Simulation summary

PBEsol+DMFT run on CsS₂V in C2/c finished: theoretical band gap = 0.00 eV
r²SCAN run on AlCoPtTi in R3m, neutral Pt on the Co site, simulation box of 32 atoms (remark: doubtful: the moment doesn't fit the electron count, so bands are partly filled on this k-mesh) finished: net spin moment of the cell = 0.596 μB, largest spin moment on one atom = 1.669 μB
r²SCAN run on ordered GaAs₀.₅Sb₀.₅ in P1, Sn-on-As substitution (site 2 of 2), site fraction 1/8 finished: theoretical widest gap near the Fermi level = 0.281 eV, theoretical gap between filled and empty levels = 0.000 eV [expt.: undoped GaAs0.5Sb0.5 (alloy, F-43m): band gap = 0.81 eV]
r2SCAN+D3(BJ) run on Bi₂NTi₆ in P3̄m1, neutral H interstitial defect, simulation box of 27 atoms finished: density of states within about 0.4 eV of the Fermi level = 0.862 states/eV per atom
rVV10 run on Se₄VZr in P2/m finished: lowest optical phonon at the zone centre (negative if imaginary) = 79.98 cm⁻¹
rMS-RPBEl run on CGe₆Si₆Sn in P1, neutral Ge vacancy (site 6 of 6), 28-atom simulation cell, with respect to the elemental phases (remark: doubtful: it includes the strain energy of another functional's geometry) finished: formation energy = 1.42 eV
LDA run on IS₄Ti₂Y(1 0 1) surface in P4/mmm, slab thickness = 12.4 Å finished: density of states within about 0.2 eV of the Fermi level = 0.552 states/eV per atom
HSE06+D3(BJ) run on ordered InSe₀.₅S₀.₅ in P2/m finished: theoretical widest gap near the Fermi level = 1.283 eV, theoretical gap between filled and empty levels = 1.283 eV
GGA-PBEsol run on Cu₃PdSn₄Sr₂ in C222, Zr-on-Sr substitution, site fraction 1/6 finished: density of states within about 0.4 eV of the Fermi level = 0.436 states/eV per atom
GGA-PBEsol run on CoPdPt2Cu10 in Pm finished: magnetic moment = 0.12 μB/atom
PET-OMAD-S (machine-learned potential) run on Ba3Zn2Pb4 in C2/m finished: formation energy = -0.41 eV/atom
GGA-PBEsol run on GeNb₃Si₂Ti₃(101̄0) surface in P6̄2m, slab thickness = 5.9 Å finished: surface energy = 2.82 J/m2